Compound	Space group	Functional	Lowest zone-center optical phonon frequency (negative if imaginary) [1/cm]
Mn-Fe-Pt-Ni compound Mn₂Fe₃PtNi₄	P4mm, no. 99	MACE-MPA-0 (machine-learned potential)	56.75